First-principles data

rhombohedral Ga1 Hg1 Sb1 Te1 (space group R3m)
functional: r2SCAN+rVV10
D_calc: 6.88 g/cm^3
signed distance to the hull of all other phases (positive above): 29 meV per atom
E_coh per atom: 2.45 eV per atom
density of states at the Fermi level: 0.00 per eV per atom

trigonal Ca4 O9 Ta2 (space group P-3c1)
functional: r2SCAN
D_calc: 5.49 g/cm^3
signed distance to the hull of all other phases (positive above): 16 meV per atom
E_coh per atom: 6.63 eV per atom

YAuIn2 (space group Cmcm)
functional: r2SCAN
D_calc: 9.35 g/cm^3
signed distance to the hull of all other phases (positive above): 47 meV per atom
E_coh per atom: 3.72 eV per atom
density of states at the Fermi level: 0.40 per eV per atom

tetragonal Ag1 O1 Rb1 (space group I4/mmm)
functional: r2SCAN
D_calc: 4.75 g/cm^3
signed distance to the hull of all other phases (positive above): -72 meV per atom
E_coh per atom: 3.00 eV per atom

BaCaZr2O6 (space group I4mm)
functional: r2SCAN+rVV10
D_calc: 5.23 g/cm^3
signed distance to the hull of all other phases (positive above): 84 meV per atom
E_coh per atom: 6.92 eV per atom

cubic Li1 S4 Zr2 (space group Fd-3m)
functional: r2SCAN+rVV10
D_calc: 3.59 g/cm^3
signed distance to the hull of all other phases (positive above): 9 meV per atom
E_coh per atom: 5.50 eV per atom
density of states at the Fermi level: 0.52 per eV per atom

rhombohedral Ge2 Nd2 Zn15 (space group R-3m)
functional: r2SCAN
D_calc: 7.57 g/cm^3
signed distance to the hull of all other phases (positive above): 74 meV per atom
density of states at the Fermi level: 0.23 per eV per atom

Nb8V (space group I4/mmm)
functional: r2SCAN
D_calc: 8.30 g/cm^3
signed distance to the hull of all other phases (positive above): 22 meV per atom
density of states at the Fermi level: 1.33 per eV per atom